Calculated properties

Crystal	Functional	Remark	Energy change of the surface reaction, each species adsorbed on its own [eV]
surface reaction SiClI₃(a) → SiClI₂(a) + I(a) on the Si termination of HfSi(210) (unit cell axes b < c < a)	r2SCAN+rVV10//rev-vdW-DF2	not checked against measurements; an adsorbate has partly split; a pose with a barely broken bond is lower	-0.79
step Al(C₂H₅)₃* + CuCl* → Al(C₂H₅)₃Cl* + Cu* on the η2-CuAl(001) surface terminated by Al/Cu (setting b < c < a)	RPBE//rev-vdW-DF2	this method puts whole depositions too far uphill	0.28